First-principles data

formula; symmetry; functional; result
NiV₃S₆; P-1; r²SCAN; "minimum V–S interatomic distance 2.31 angstrom; minimum Ni–S interatomic distance 2.38 angstrom"
RbPb₂Br₅; I4/mcm; r2SCAN+rVV10; "minimum Pb–Br interatomic distance 2.93 angstrom; minimum Rb–Br interatomic distance 3.57 angstrom"